DFT results

With rVV10, we obtain for Os2Fe4GaSn in Amm2 (-2.4% biaxial strain in the (010) plane) a density of states within about 0.2 eV of the Fermi energy of 0.992 states/eV per atom, an electron spin polarization in an energy window around EF of -25.77 % and a max. atomic spin moment ms of 2.040 Bohr magnetons.

With DFT (PBEsol), we obtain for barium iron tantalate in P4/mmm (remark: not the ground state) a density of states within about 0.2 eV of the Fermi energy of 0.241 states/eV per atom, an electron spin polarization in an energy window around EF of -49.92 % and a max. atomic spin moment ms of 3.323 Bohr magnetons.

Calculations on ErTeBr in Pmmn (lattice fixed to that of ErSeBr) with TASK yield a density of states within about 0.2 eV of the Fermi energy of 1.343 states/eV per atom, an electron spin polarization in an energy window around EF of -92.49 % and a max. atomic spin moment ms of 2.711 Bohr magnetons.

With LAK, we obtain for Ta4TiAl3 in Fmmm a density of states within about 0.2 eV of the Fermi energy of 0.795 states/eV per atom.

Calculations on eta-AuSn4 in Ccce (shear strain of +3.6% between the [001] and [100] directions) with vdW-DF3-opt2 yield a density of states within about 0.2 eV of the Fermi energy of 0.453 states/eV per atom.

With SCAN, we obtain for NbGeO4 in Cmmm ((001) biaxial strain, ε = +2%) a density of states within about 0.2 eV of the Fermi energy of 0.237 states/eV per atom.

With AM05, we obtain for rutile MoO2 in P42/mnm (+1.5% biaxial strain in the (110) plane) a density of states within about 0.2 eV of the Fermi energy of 0.425 states/eV per atom, an electron spin polarization in an energy window around EF of 39.01 % and a max. atomic spin moment ms of 1.788 Bohr magnetons.

With DFT (PBEsol), we obtain for nickel germanide in Pm-3m a density of states within about 0.2 eV of the Fermi energy of 0.491 states/eV per atom, an average Fermi velocity of 6.434 10⁵ m/s, a Hill shear modulus of 16.54 GPa, a polycrystalline Young's modulus (Hill) of 47.91 GPa, an isotropic Poisson ratio (VRH) of 0.448 and a longitudinal wave speed cL in a polycrystal of 4.513 km s⁻¹.

With DFT (r2SCAN), we obtain for NiPt3 in P4/nmm a density of states within about 0.2 eV of the Fermi energy of 1.295 states/eV per atom, an electron spin polarization in an energy window around EF of -17.11 % and a max. atomic spin moment ms of 0.817 Bohr magnetons.

Calculations on TiVMo2O6 in R3 (+2% uniaxial strain along [0001], other dimensions held) with DFT (r2SCAN) (remark: doubtful: a control may not isolate what it is meant to, or may not be quite as described) yield a density of states within about 0.2 eV of the Fermi energy of 0.310 states/eV per atom, an electron spin polarization in an energy window around EF of -48.68 %, a max. atomic spin moment ms of 1.901 Bohr magnetons and an energy relative to the unstrained structure of -74.88 meV/atom.

Calculations on Ti3Cu2In3 in P-62m ((0001) biaxial strain, ε = -0.8%) with DFT (PBEsol) yield a density of states within about 0.2 eV of the Fermi energy of 0.902 states/eV per atom, an electron spin polarization in an energy window around EF of -13.68 %, a max. atomic spin moment ms of 0.094 Bohr magnetons, an energy relative to the unstrained structure of 1.155 meV/atom and a mean in-plane normal stress in the tension-positive convention of -1.330 GPa.

Calculations on TaPd in P4/nmm (+1% uniaxial deformation along [100]) with DFT (PBEsol) yield a density of states within about 0.2 eV of the Fermi energy of 0.555 states/eV per atom, an average Fermi velocity of 4.437 10⁵ m/s, an energy relative to the unstrained structure of 0.579 meV/atom and a uniaxial tensile stress (negative in compression) of 1.022 GPa.

With hybrid DFT (HSE06), we obtain for ZrNiSi in P-62m a density of states within about 0.2 eV of the Fermi energy of 0.307 states/eV per atom.

Calculations on TiNi2Sb in Fm-3m with DFT (PBEsol) yield a density of states within about 0.2 eV of the Fermi energy of 0.554 states/eV per atom and an average Fermi velocity of 3.927 10⁵ m/s.

Calculations on RuPd2NiSi4 in Pm (-0.5% uniaxial deformation along [010]) with hybrid DFT (HSE06) yield a density of states within about 0.2 eV of the Fermi energy of 0.144 states/eV per atom.

Calculations on Cu2AsCl in P3m1 (under 1.5 GPa pressure) with DFT (PBEsol) yield a density of states within about 0.2 eV of the Fermi energy of 0.371 states/eV per atom and an average Fermi velocity of 5.009 10⁵ m/s.